Simulation summary

* Cs2TeBr3Cl3 in Cm, monoclinic: HSE12 transverse speed of sound in a polycrystal 1.126 km/s, elastic Debye temperature 112.0 K
* AlGaSbBi in I2_12_12_1, orthorhombic: PBEsol transverse speed of sound in a polycrystal 2.095 km/s, elastic Debye temperature 222.6 K
* MgCd2BeTe4 in Pm, monoclinic: PBEsol transverse speed of sound in a polycrystal 1.757 km/s, elastic Debye temperature 187.6 K
* SrAl2Te4 in Cccm, orthorhombic: PBEsol transverse speed of sound in a polycrystal 1.873 km/s, elastic Debye temperature 194.5 K